First-principles data

DFT (PBEsol) run on LiLa2AuO2Te2 in P-4m2, no. 115 finished: directional harmonic mean hole mass ⟨1/m_h*⟩⁻¹ = 0.364 m_e, Voigt–Reuss–Hill shear modulus = 32.34 GPa, modulus of elasticity (Hill average) = 83.69 GPa, C11 = 131.2 GPa, C12 = 49.20 GPa
DFT (r2SCAN) run on Pb3SnTe4 in C2/m, +0.5% biaxial strain in the (001) plane (remark: doubtful) finished: directional harmonic mean hole mass ⟨1/m_h*⟩⁻¹ = 0.102 m_e
vdW-DF run on Rb2SnClBr5 in I4mm, no. 107 (remark: doubtful) finished: directional harmonic mean hole mass ⟨1/m_h*⟩⁻¹ = 1.347 m_e
DFT (PBEsol) run on InAl3P4 in Amm2, no. 38 finished: directional harmonic mean hole mass ⟨1/m_h*⟩⁻¹ = 0.297 m_e
rVV10 run on CS14 in R-3m, -1.5% biaxial strain in the (0001) plane finished: directional harmonic mean hole mass ⟨1/m_h*⟩⁻¹ = 3.303 m_e, elastic strain energy = 0.935 meV atom⁻¹, mean in-plane normal stress in the tension-positive convention = -0.409 GPa
mTASK run on Sr2ZrHfO6 in Fm-3m, no. 225 (remark: doubtful) finished: directional harmonic mean hole mass ⟨1/m_h*⟩⁻¹ = 1.307 m_e
DFT (r2SCAN) run on Na2NbVS4 in P-6m2, no. 187 (remark: doubtful: the gap is so narrow that the bands may be inverted) finished: directional harmonic mean hole mass ⟨1/m_h*⟩⁻¹ = 0.893 m_e
OFR2 run on Cu3AgCd2Si2Se8 in C2, no. 5 finished: directional harmonic mean hole mass ⟨1/m_h*⟩⁻¹ = 0.243 m_e